Simulation summary

Crystal; Symmetry; System; Method; Remark; Result
cubic Co2TiSi(110); Fm-3m, #225; 8.0 Å film; vdW-DF2; -; "density of states within about 0.2 eV of the Fermi level 0.719 states/eV per atom; spin polarisation near the Fermi level 2.89 %; largest spin moment on one atom 0.583 μB"
orthorhombic Al3GaFe4; Pmmm, #47; Os substituting for Fe (next to 8 Al), 1 in 16; PBEsol+DMFT; -; "largest lasting moment of a d shell in the paramagnet 0.803 μB; largest instantaneous moment of a d shell 1.831 μB"
tetragonal GaZnMg6; I4/mmm, #139; Li substituting for Ga, 1 in 5; optB88-vdW; -; density of states within about 0.4 eV of the Fermi level 0.357 states/eV per atom
hexagonal Al3Au2Y; P6/mmm, #191; -; r2SCAN meta-GGA; -; density of states within about 0.4 eV of the Fermi level 0.252 states/eV per atom
monoclinic Al2GaInO6(100); C2/c, #15; 8.0 Å film; GGA-PBEsol; -; surface energy 0.45 J/m²
orthorhombic Ag2GeS2Te(100); Imm2, #44; 8.3 Å film; HSE06 hybrid DFT; -; calculated smallest direct gap 2.024 eV
trigonal Cd3Mg3STe5; P3m1, #156; neutral Te vacancy (site 3 of 5), 48-atom cell, from the pure elements; r2SCAN meta-GGA; -; defect formation energy 3.66 eV
monoclinic Hg2Ag2Pd3; C2/c, #15; -; r2SCAN meta-GGA; -; "density 12.90 g/cm³; mean distance to the nearest neighbour 2.825 Å; lattice constant a 4.825 Å; lattice constant b 21.22 Å; lattice constant c 4.835 Å; β of the conventional cell 103.2 °"
In4ScY3; -; thin (110)-oriented layer, about 10 Å thick; GGA-PBEsol; -; density of states within about 0.2 eV of the Fermi level 0.842 states/eV per atom
Zn2InAl2; I4/mmm; (100) surface, 4.0 Å film; PET-OMat-S (machine-learned potential); -; surface energy 0.75 J/m²
rhombohedral Pd3Ge4(11-20); R-3m, #166; 9.8 Å film; DFT-LDA; doubtful: it includes the strain energy of another functional's geometry; surface energy 1.20 J/m²
hexagonal MnK6Te4; P63mc, #186; neutral Mn-on-Te antisite defect (7-fold site), 44-atom cell; GGA-PBEsol; doubtful: the moment doesn't fit the electron count, so bands are partly filled on this k-mesh; "net spin moment of the cell 23.5 μB; largest spin moment on one atom 4.266 μB"